Calculated properties

According to r2SCAN meta-GGA, an O atom (bonded to 2 In and 1 Zn; to 3 In and 1 Zn without the defect; 2.18 Å from the defect) at interstitial H (charge +1; as a hydroxyl; nearest metals Zn at 2.5 Å, In at 2.7 Å, In at 2.8 Å, In at 3.2 Å and In at 3.2 Å) in amorphous In-Ga-Zn-O (In:Ga:Zn = 2:1:1) (remark: not checked against measurements; a learned potential made the glass; without the cell's charged background, about 0.2 eV higher per unit of positive charge; with the core hole its sign may differ) has an initial-state ΔBE(O 1s) vs. the O mean in the defect-free film of -0.55 eV and an initial-state contribution to the O 1s binding energy shift, referenced to the same atom with no defect present of -0.09 eV.
At the r2SCAN meta-GGA level, an O atom (bonded to 2 In and 1 Zn; 3.36 Å from the defect) at an O vacancy (charge 0; the missing O was bonded to 2 In and 1 Ga; nearest metals In at 1.7 Å, Ga at 1.7 Å, In at 1.8 Å, Zn at 3.4 Å and In at 3.8 Å) in amorphous InGaZnO4 of low density (4.75 g/cm³) (remark: not checked against measurements; a learned potential made the glass; with the core hole its sign may differ) shows an initial-state ΔBE(O 1s) vs. the O mean in the defect-free film of -0.44 eV and an initial-state contribution to the O 1s binding energy shift, referenced to the same atom with no defect present of -0.07 eV.
At the r2SCAN meta-GGA level, an O atom (bonded to 3 In; 3.86 Å from the defect) at interstitial H (charge +1; as a hydroxyl; nearest metals Zn at 2.5 Å, In at 2.6 Å, Ga at 2.6 Å, In at 2.7 Å and In at 3.0 Å) in amorphous In-Ga-Zn oxide (In:Ga:Zn = 4:1:1) (remark: not checked against measurements; a learned potential made the glass; without the cell's charged background, about 0.2 eV higher per unit of positive charge; with the core hole its sign may differ) shows an initial-state ΔBE(O 1s) vs. the O mean in the defect-free film of -0.22 eV and an initial-state contribution to the O 1s binding energy shift, referenced to the same atom with no defect present of -0.07 eV.
At the r2SCAN meta-GGA level, an O atom (bonded to 1 In, 1 Ga and 1 Zn; 2.92 Å from the defect) at an O vacancy (charge 0; the missing O was bonded to 2 Ga and 2 Zn; nearest metals Ga at 1.4 Å, Ga at 1.6 Å, Zn at 2.1 Å, Zn at 2.5 Å and Zn at 3.3 Å) in amorphous In-Ga-Zn oxide (In:Ga:Zn = 1:3:6) (remark: not checked against measurements; a learned potential made the glass; with the core hole its sign may differ) shows an initial-state ΔBE(O 1s) vs. the O mean in the defect-free film of -0.40 eV and an initial-state contribution to the O 1s binding energy shift, referenced to the same atom with no defect present of -0.18 eV.